## Cd2MgSTe2 [Cm]
DFT-PBEsol results
Θ_D (elastic): 183.8 K

## KAgCu2Br4 [I222]
HSEsol results
computed VBM–CBM gap: 3.0 eV

## VPd2Pt [P4/mmm]
DFT (LDA) results
V/N: 14 Å^3/atom

## Ga3As2Sb [Pmn21], at the lattice parameters of Al3As2Sb
DFT (r2SCAN) results
mean nearest-neighbour distance: 2.490 Å
average Ga-site bond length (4 nearest neighbors): 2.532 Å

## indium(I) chloride (InCl) [Cmcm], (001) plane strained biaxially by +0.75%
DFT-PBEsol results
computed VBM–CBM gap: 0.7 eV

## wurtzite-derived Mg2SbN3, under uniaxial strain of -1.6% in the [001] direction
DFT-PBEsol results
remark: without LO-TO splitting
highest-frequency Γ mode without LO–TO splitting: 736 cm-1

## Sc2AlN3 [C2/c]
hybrid DFT (HSE06) results
computed VBM–CBM gap: 1.6 eV

## TiIrP [P-62m]
DFT (LDA) results
V/N: 13 Å^3/atom

## Ti6Cu2RuZn3 [Cmmm]
DFT (r2SCAN) results
formation energy per atom: -0.3 eV atom⁻¹

## MgZrIrMn [F-43m]
DFT-PBEsol results
minimum optical phonon frequency ω_min at the Γ point (imaginary modes negative): 124.2 cm-1

## In3GaPSb3 [R3m], at 0.5 GPa
HSEsol results
V/N: 30 Å^3/atom

## AuSnAs [R3m]
DFT (r2SCAN) results
remark: doubtful
electron effective mass: 0.08 m_e